Calculated properties

Task: estimate the GGA-PBEsol result for Nb2PtAl3 (R-3m).
Answer: computed energy band gap 0.0 eV